First-principles data

Cs6Au2I2Cl (C2/m); r2SCAN+rVV10; minimum Cs–Cl interatomic distance: 3.49 Å; minimum Cs–Au interatomic distance: 3.59 Å; minimum Cs–I interatomic distance: 3.78 Å
CsLiSeCl6 (P312); r2SCAN+rVV10; minimum Se–Cl interatomic distance: 2.42 Å; minimum Li–Cl interatomic distance: 2.53 Å; minimum Cs–Cl interatomic distance: 3.41 Å